DFT results

reaction Hf(MeCp)2N* → Hf(MeCp)2* + N* on Hf/N-terminated HfN(100) / optB88-vdW//rev-vdW-DF2 (remark: the same calculation in rev-vdW-DF2 missed its lab check; an adsorbate's ring lies on the surface, and has nearly left its metal; the barrier may be far too high, as the path may not begin at the reactant's lowest pose) / activation barrier relative to the adsorbed reactant: 2.70 eV
dissociation of adsorbed Ru(C₂H₅)Cl₃ into adsorbed Ru(C₂H₄)Cl₃ and H on the Al/Ru-terminated RuAl(110) surface / RPBE//rev-vdW-DF2 / activation barrier relative to the adsorbed reactant: 0.95 eV
the reaction CHCCHO* → CHCCO* + H* on Rh(100) / r2SCAN+rVV10//rev-vdW-DF2 (remark: the same calculation in rev-vdW-DF2 missed its lab check) / activation barrier relative to the adsorbed reactant: 1.01 eV / saddle-point energy with respect to the gaseous reactant: -3.58 eV
elementary step N2H4* → NH2NH* + H* on CO-covered Ru(0001) with 9.8 preadsorbed CO per nm², 1.02 nm² cell / RPBE//rev-vdW-DF2 / activation barrier relative to the adsorbed reactant: 1.26 eV / transition-state energy relative to the separately adsorbed products: 1.59 eV / difference in gas-referenced transition-state energy between the covered and clean surfaces (covered − clean): 0.31 eV
reaction Mo(PhEt)2* → Mo(PhEt)* + PhEt* on Mo(110) precovered with 4.6 H per nm², 1.75 nm² cell, PhEt: ethylbenzene / rev-vdW-DF2 (remark: this method missed its lab check on clean surfaces' barriers; the path may rise further; only an estimate, as no saddle converged) / activation barrier relative to the adsorbed reactant: 1.27 eV
CHCHCCC* → CHCHC* + C2* on the Al/Cu-terminated η2-CuAl(001) surface, indexed with b < c < a / rev-vdW-DF2 (remark: this method missed its lab check; the surface itself rearranges) / activation barrier relative to the adsorbed reactant: 1.51 eV
Mo(HCl)(NH)* → Mo(NH)* + HCl* on the Mo/N-terminated β-Mo₂N(001) surface / rev-vdW-DF2 (remark: this method missed its lab check) / activation barrier relative to the adsorbed reactant: 0.35 eV
surface reaction N₂O_ads → N₂_ads + O_ads on Ir(111) with 2.9 × 10¹⁴ cm⁻² of preadsorbed CH₂CHCH₂, surface cell area 1.03 nm² / RPBE//rev-vdW-DF2 (remark: the reactant is unbound in this method, so this means little) / activation barrier relative to the adsorbed reactant: 0.04 eV
reaction SiH3N(CH3)2* → N(CH3)2* + SiH3* on Si-terminated TaSi2(10-12) precovered with 3.9 N(CH3)2 per nm², surface cell area 1.53 nm² / r2SCAN+rVV10//rev-vdW-DF2 (remark: the same calculation in rev-vdW-DF2 missed its lab check on clean surfaces' barriers; an adsorbed state may be short-lived; it may split as it lands; the barrier may be far too high, as the path may not begin at the reactant's lowest pose; the layer rearranges into a higher form than its reference, and a lower one may exist; a lower path, on which other bonds change too, may exist) / activation barrier relative to the adsorbed reactant: 1.17 eV
reaction Si2Cl6* → 2 SiCl3* on Si-terminated C54-TiSi2(111) precovered with 5.1 I per nm², surface cell area 1.36 nm² / optB88-vdW//rev-vdW-DF2 (remark: the same calculation in rev-vdW-DF2 missed its lab check on clean surfaces' barriers; the surface itself rearranges; the barrier may be too low, as DFT didn't follow the whole path) / activation barrier relative to the adsorbed reactant: 2.16 eV / saddle-point energy with respect to the gaseous reactant: 1.48 eV
the reaction ScCp3* → ScCp2* + (Cp)* on Al/Sc-terminated Al3Sc(111) precovered with 2.5 CH3CH(CH2)CH3 per nm², 2.03 nm² cell / rev-vdW-DF2 (remark: this method missed its lab check on clean surfaces' barriers; the barrier may be too high, as the path starts above the reactants' lowest state; only an estimate, as no saddle converged) / activation barrier relative to the adsorbed reactant: 0.66 eV
reaction Mo(CH3NCH2)(N(CH3)2)3* → Mo(N(CH3)2)3* + CH3NCH2* on Mo/Si-terminated tetragonal MoSi2(110) / optB88-vdW//rev-vdW-DF2 (remark: the same calculation in rev-vdW-DF2 missed its lab check) / activation barrier relative to the adsorbed reactant: 0.94 eV